DFT results

formula & space group & system & method & result \\
\hline
As2TeSe5 & Cmcm & - & r2SCAN+D4 & crystal density 4.87 g cm⁻³; decomposition energy (negative if stable) 139 meV atom⁻¹ \\
KCuTiSe₃ & No. 63 & - & r2SCAN meta-GGA & atomic volume 22.8 Å³ per atom \\
chalcopyrite LiGaTe2 & I-42d & gap: HSE06, wavelength: 248, period: 100, width: 30, height: 100 & r2SCAN with the gap of HSE06, with independent particles & film refractive index at 248 nm 2.76; film extinction coefficient at 248 nm 1.57 \\
La₃CoGa₁₀ & No. 71 & - & DFT (PBEsol) & formation energy from the elements -0.58 eV per atom \\
Y₆TeO₁₂ & No. 148 & - & r2SCAN+rVV10 & formation energy from the elements -3.47 eV per atom \\
chalcopyrite CuAlS2 & I-42d & - & r2SCAN+rVV10 & shear modulus G 38 GPa; elastic modulus (E) 100 GPa \\
silver aluminum ditelluride & No. 122 & temperature: 300, mass of: Al, mass: 108.0 & Boltzmann equation in r2SCAN+rVV10, with Al's mass set to 108 & relative coherence contribution to the lattice thermal conductivity at 300 K (BTE, r2SCAN, one element's mass changed) 5.11 %; 4-phonon to total scattering rate ratio τ_4ph⁻¹/τ_tot⁻¹ for heat-carrying modes with one element's mass rescaled (phonon BTE, r2SCAN, 300 K) 25.1 %; phonon MFP at 50% κL accumulation at 300 K from the r2SCAN BTE with the atomic mass of one element modified 72.2 nm; a-axis lattice thermal conductivity κ_lat at 300 K with mass substitution on one element (r2SCAN, phonon BTE) 1.70 W/m·K; r2SCAN lattice thermal conductivity κ_lat in the b direction at 300 K from the Boltzmann transport equation with one element's mass altered 1.70 W/m·K; c-axis lattice thermal conductivity at 300 K from the Boltzmann transport equation in r2SCAN with the atomic mass of one element altered 1.76 W/m·K \\
BaMnTeO6 & P312 & - & r2SCAN meta-GGA & average sound velocity vm 3.27 km/s; max. P-wave velocity VP over all directions 6.54 km/s; lowest elastic wave velocity along any direction 2.32 km/s; polycrystalline acoustic impedance 29.6 MRayl; Cahill–Watson–Pohl κL,min at T = 300 K 0.95 W/m·K \\
Li₃CuNb₄O₁₂ & No. 1 & - & HSE06, on the structure from r2SCAN & optical dielectric constant ε∞ calculated with HSE06 5.03 \\
CaInO(BO₃) & No. 62 & - & r2SCAN meta-GGA & ε(0) 9.5 \\
β-chromic arsenate & - & - & HSE06 hybrid DFT & HSE06 BTE mean free path Λ50 at 50% thermal conductivity accumulation at 300 K 72.3 nm; HSE06-BTE ratio of four-phonon to total scattering for heat-conducting modes at T = 300 K 3.1 % \\
Ba₃InN & No. 12 & - & r2SCAN meta-GGA & atomic volume 36.3 Å³ per atom \\